Calculated properties

## amorphous Si2N2O, reaction Si-N + H2O → Si-OH + H-N of one molecule with one Si-N bond, at one 1.75 Å bond picked as typical, with the attacked Si bonded to 4 N, and the leaving N to 3 Si at angles of 109° and 121° to the bond, before the molecule comes
r2SCAN+rVV10 results
remark: a learned potential made the glass
Bader charge on the attacked Si atom: 3.07 e
leaving N Bader charge: -2.27 e

## CHCO on the (111) surface of rhodium precovered with 6.0 CH3C species per nm², periodic surface cell of 1.01 square nanometres
rev-vdW-DF2 results
net QTAIM charge on the adsorbate: -0.47 e
change in surface work function after adsorption: 0.31 eV
highest harmonic vibrational frequency of the adsorbate: 2962 cm⁻¹

## amorphous In-Ga oxide (In:Ga = 3:1), O atom (bonded to 3 In at 2.11 to 2.22 Å), defect-free, quenched sample 4
HSE06 on r2SCAN geometries results
remark: such values missed their lab check; a learned potential made the glass
oxygen-17 quadrupolar coupling C_Q: 4.10 MHz

## e + HfCl3(NH3) → NH3 + HfCl3+ + 2e (dissociative ionization, gas phase)
ωB97M-V//ωB97X-D3(BJ) results
remark: not checked against measurements
0 K thermochemical limit for the reaction: 8.80 eV

## gas-phase dissociation Si(O)MeCl → Si(O)Me + Cl
CCSD(T)//ωB97X-D3(BJ) results
remark: not checked against measurements
D_0: 4.55 eV

## gas-phase reaction Al(CH3CH(CH2)CH3)I2 → AlI2 + CH3CH(CH2)CH3
a collision-limit estimate on ωB97M(2)//PBE0-D3(BJ) with Lindemann falloff results
remark: not checked against measurements
log₁₀ kub (s⁻¹), upper bound at T = 300 °C and p(N2) = 100 Pa: -10.0

## wurtzite Al0.67Sc0.33N with Hf on 6.25% of the cation sites and compensating vacancies on 2.08% of the cation sites, stress-free, one quasi-random Al28Sc16Hf3N48 cell, uniform polarization reversal through the layered hexagonal structure
r2SCAN+rVV10 results
volume per cation at the transition state: 22.58 Å^3
transition-state c/a ratio: 1.289
theoretical bandgap (at the transition state): 2.07 eV

## hydroxylated α-Al2O3(0001) slab bearing 15.3 bridging OH per square nanometer of surface, band of the O-H stretch of OH bonded to two Al (the lower in wavenumber of 2 such; one mode per cell) at the reacting site before the step O-H* + SiH2Cl2 → O-SiH2Cl* + HCl, slab model with a cell area of 1.4 nm²
r2SCAN+rVV10 results
average length of the stretching bonds: 0.961 Å
Cartesian IFC between the bonded atoms in the bond direction: 49.2 eV/Å²

## gaseous AlMe2(nPr), name: dimethyl(propyl)aluminium
PBE0-D3(BJ)//ωB97X-D3(BJ) results
vertical ionization potential: 8.91 eV
IE_ad: 8.07 eV

## unsupported (110) nanosheet comprising 8 cationic layers of m-Hf0.5Zr0.5O2 (P21/c), Hf/Zr alternating plane by plane, after adsorption of 1 H2O per side per 38 Å² cell
LDA on r2SCAN+rVV10 geometries results
remark: the same calculation in r2SCAN+rVV10 missed its lab check
specific surface energy (mean of both faces, relative to the crystal and free H2O at 0 K): 0.72 J/m²
mean H2O uptake energy per molecule, relative to the adsorbate-free film (negative if downhill): -2.182 eV

## aqueous half-reaction [Mo(OH)4(H2O)2] + H⁺ + e⁻ ⇌ [Mo(OH)3(H2O)3]
ωB97M-V/C-PCM//B3LYP-D4 with no outer waters results
remark: the same calculation in ωB97M-V/SMD missed its lab check
standard-state reduction potential referenced to SHE: -0.53 V

## amorphous In-Zn mixed oxide with a molar In-to-Zn ratio of 1:1, O atom (bonded to 2 In and 1 Zn at 1.93 to 2.10 Å), pristine, quenched model 4
r2SCAN with semicore states results
remark: such values missed their lab check; a learned potential made the glass
oxygen-17 quadrupolar coupling C_Q: 4.87 MHz

## the gas-phase dissociative ionization e⁻ + Ir(dmae) → Ir⁺ + dmae + 2 e⁻, dmae: 2-dimethylaminoethoxo
PBE0-D3(BJ)//ωB97X-D3(BJ) results
remark: not checked against measurements; a ground state's spin is unsure
0 K thermochemical limit for the reaction: 11.98 eV

## amorphous In-Zn mixed oxide with a molar In-to-Zn ratio of 1:3, O atom (bonded to 1 In and 3 Zn; 1.89 Å from the defect) at an O vacancy (charge +2; the missing O was bonded to 1 In and 3 Zn; nearest metals Zn at 2.0 Å, Zn at 2.3 Å, In at 2.6 Å, Zn at 2.7 Å and Zn at 3.3 Å)
DFT (r2SCAN) results
remark: such values missed their lab check; a learned potential made the glass
oxygen-17 quadrupolar coupling C_Q: 2.26 MHz
η (EFG): 0.30

## Hg2Mg (space group I4/mmm), r2SCAN-optimized geometry
LAK results
Sharvin conductance per unit area through the (001) plane: 0.489 ×10¹⁵ S/m²
Sharvin conductance per unit area through the (100) plane: 0.583 ×10¹⁵ S/m²
Sharvin conductance per unit area through the (110) plane: 0.601 ×10¹⁵ S/m²
Sharvin conductance per unit area through the (101) plane: 0.579 ×10¹⁵ S/m²
Sharvin conductance per unit area through the (111) plane: 0.599 ×10¹⁵ S/m²

## dissociation of adsorbed SiHCl into adsorbed SiCl and adsorbed H on the Ru/Si-terminated (110) surface of CsCl-type RuSi
r2SCAN+rVV10//rev-vdW-DF2 results
remark: the same calculation in rev-vdW-DF2 missed its lab check
barrier height from the adsorbed reactant to the transition state: 0.33 eV